reaction Al(CH3CH(CH2)CH3)2(Me-amd)* → Al(CH3CH(CH2)CH3)(Me-amd)* + CH3CH(CH2)CH3* on Al-terminated NiAl(100), Me-amd: N,N'-dimethylacetamidinate by harmonic transition-state theory on RPBE//rev-vdW-DF2 (remark: the saddle is mainly another motion than the bond's breaking) → base-10 logarithm of the forward reaction rate constant in s⁻¹ at 200 °C 10.8, base-10 logarithm of the forward reaction rate constant in s⁻¹ at 300 °C 11.1, base-10 logarithm of the forward reaction rate constant in s⁻¹ at 400 °C 11.4, common logarithm of the rate constant of the back reaction in s⁻¹ per site, at 300 °C and unit coverages 0.3, log10 of the reactive uptake coefficient per gas-surface collision at T = 300 °C -5.2
reaction Ni(iPr-dad)2* + O* → Ni(CH3CH(CH3)NCHCHNC(CH3)CH3)(iPr-dad)* + OH* on Ni(111), iPr-dad: 1,4-diisopropyl-1,4-diazabutadiene by harmonic transition-state theory on RPBE//rev-vdW-DF2 → log10 k_fwd (s⁻¹ per site, unit coverages) at 200 °C 0.4, log10 k_fwd (s⁻¹ per site, unit coverages) at 300 °C 2.6, log10 k_fwd (s⁻¹ per site, unit coverages) at 400 °C 4.1
the reaction Mo(CO)6* → Mo(CO)5* + CO* on Mo(321) precovered with 10.8 H per nm², 1.67 nm² cell by harmonic transition-state theory on RPBE//rev-vdW-DF2 (remark: it may split as it lands; the saddle has no imaginary mode on a rigid slab; may be too fast, as any rise to the separated fragments isn't counted) → base-10 logarithm of the forward reaction rate constant in s⁻¹ at 200 °C 11.7, base-10 logarithm of the forward reaction rate constant in s⁻¹ at 300 °C 11.8, base-10 logarithm of the forward reaction rate constant in s⁻¹ at 400 °C 11.9
reaction Al(dmap)(CH3)* → Al(CH3)* + dmap* on Al/Cu-terminated η2-CuAl(001) (axes b < c < a), dmap: 1-dimethylamino-2-propoxide by harmonic transition-state theory on rev-vdW-DF2 (remark: this method missed its lab check on barriers; DFT didn't follow the whole path) → base-10 logarithm of the forward reaction rate constant in s⁻¹ at 200 °C 4.0, base-10 logarithm of the forward reaction rate constant in s⁻¹ at 300 °C 5.7, base-10 logarithm of the forward reaction rate constant in s⁻¹ at 400 °C 6.8, common logarithm of the rate constant of the back reaction in s⁻¹ per site, at 300 °C and unit coverages 7.6
cleavage of bromine from surface-bound MoO₂Br₂, with MoO₂Br and Br both staying adsorbed, on Mo₅Si₃(110) terminated by silicon by harmonic transition-state theory on r2SCAN+rVV10//rev-vdW-DF2 (remark: the same calculation in rev-vdW-DF2 missed its lab check on barriers; the barrier may be too low, as DFT didn't follow the whole path; it probably has a faster way to split) → base-10 logarithm of the forward reaction rate constant in s⁻¹ at 200 °C 7.1, base-10 logarithm of the forward reaction rate constant in s⁻¹ at 300 °C 8.2, base-10 logarithm of the forward reaction rate constant in s⁻¹ at 400 °C 9.0, common logarithm of the rate constant of the back reaction in s⁻¹ per site, at 300 °C and unit coverages 1.2, log10 of the reactive uptake coefficient per gas-surface collision at T = 300 °C 0.0
reaction CHC* → CH* + C* on Ru/Si-terminated CsCl-type RuSi(110) precovered with 14.4 Si per nm², 0.97 nm² cell by harmonic transition-state theory on RPBE//rev-vdW-DF2 (remark: an adsorbed state may be short-lived; the surface itself rearranges) → base-10 logarithm of the forward reaction rate constant in s⁻¹ at 200 °C -4.7, base-10 logarithm of the forward reaction rate constant in s⁻¹ at 300 °C -1.5, base-10 logarithm of the forward reaction rate constant in s⁻¹ at 400 °C 0.7
reaction RuO(chd)* → Ru(chd)* + O* on Ru(0001), chd: 1,3-cyclohexadiene by harmonic transition-state theory on rev-vdW-DF2 (remark: this method missed its lab check on barriers; an adsorbate's ring lies on the surface, and has nearly left its metal; the barrier may be far too high, as the path may not begin at the reactant's lowest pose) → base-10 logarithm of the forward reaction rate constant in s⁻¹ at 200 °C 7.6, base-10 logarithm of the forward reaction rate constant in s⁻¹ at 300 °C 8.7, base-10 logarithm of the forward reaction rate constant in s⁻¹ at 400 °C 9.5
surface step Al(CH₃)₃* → Al(CH₃)₂* + CH₃* on aluminum/copper-terminated θ-CuAl₂(101) by harmonic transition-state theory on r2SCAN+rVV10//rev-vdW-DF2 (remark: the same calculation in rev-vdW-DF2 missed its lab check on barriers; it probably has a faster way to split) → base-10 logarithm of the forward reaction rate constant in s⁻¹ at 200 °C 12.7, base-10 logarithm of the forward reaction rate constant in s⁻¹ at 300 °C 12.7, base-10 logarithm of the forward reaction rate constant in s⁻¹ at 400 °C 12.7, common logarithm of the rate constant of the back reaction in s⁻¹ per site, at 300 °C and unit coverages 7.9, log10 of the reactive uptake coefficient per gas-surface collision at T = 300 °C 0.0